First-principles data

Crystal; System; Functional; Remark; Optical effective mass of electrons m*_opt [m₀]; Bare plasma frequency ω_p [eV]
InAlP2 (space group P-4m2) with 12.5% of the Al atoms replaced by Si (1.4×10²¹ cm⁻³); ordered alloy, periodically repeated neutral dopants, lattice constants fixed at the undoped r2SCAN values, no SOC; HSE06 on r2SCAN geometries; "this method missed its lab check; the sampled k-points may miss some valleys"; 0.456; 2.03
ZnO:V (P63mc, [V] = 2.6×10²¹ cm⁻³, 6.25% of Zn sites); non-SOC calculation, ordered array of neutral impurities, host at its undoped r2SCAN lattice constants; HSE06 on r2SCAN geometries; this method missed its lab check; 0.562; 2.55